Computed values

a single Zn adatom on bare tetragonal W2N(001), of the β-Mo2N type was studied in transition-state theory on r2SCAN+rVV10 with rev-vdW-DF2's prefactor (remark: this method missed its lab check on barriers; the slab's magnetism may be an artefact; the surface is metastable, as it has a lower form), where its rate per path of hopping in the second easiest direction (25 °C) equals 0.26 s⁻¹, its rate per path of hopping in the second easiest direction (100 °C) equals 170 s⁻¹, its rate per path of hopping in the second easiest direction (250 °C) equals 270000 s⁻¹ and its rate per path of hopping in the second easiest direction (400 °C) equals 1.6e+07 s⁻¹. Within PBEsol on r2SCAN geometries, a Fe dopant on a Si site (FeSi) in Ni2Si in Pnma (chemical-potential range limited by precipitation of the pure elements or by vacancies forming spontaneously, without other compounds as competing phases) (remark: not checked against measurements) is found to have a solution energy (Ni-rich, Fe from bulk Fe) of 0.10 eV and a solution energy (Si-rich, Fe from bulk Fe) of 1.98 eV. Within DFT-r2SCAN, Be dopant on the Si lattice site at the Shockley partial with 30° between its line and Burgers vector in Si in Fd-3m (Burgers vector 1/6⟨112⟩, line along ⟨110⟩, glide plane (111), core structure: glide set, with its core atoms paired along the line, one defect per 15.4 Å of line) (remark: not checked against measurements) is found to have a transition level above the bulk valence band (0/-1, at the core) of 0.30 eV, a transition level above the bulk valence band (-1/-2, at the core) of 0.63 eV, a transition level above the bulk valence band (0/-1, in the bulk) of 0.10 eV and a transition level above the bulk valence band (-1/-2, in the bulk) of 0.29 eV. substitutional C on the Si site near the SiO2/4H-SiC(1-100) interface (layer: amorphous SiO2, distance from interface 1: 1.3 Å, bonded atoms: 4 O) was studied in DFT-HSE06 (remark: one site in one model; shallow levels aren't counted), where its stable charge across the gap of 4H-SiC equals 0.00 e.